According to rev-vdW-DF2, CH3N(CH3)CH(O)CHN(CH3)CH3 adsorbed on Co(0001) has a shortest interfacial N–Co bond, adsorbate N to surface Co of 2.10 Å, a shortest interfacial C–Co bond, adsorbate C to surface Co of 2.03 Å, a shortest interfacial O–Co bond, adsorbate O to surface Co of 1.94 Å, a longest intra-adsorbate C-N bond length of 1.50 Å, a d_C–C of the adsorbed species of 1.54 Å and a C-O bond length of the adsorbed species of 1.40 Å.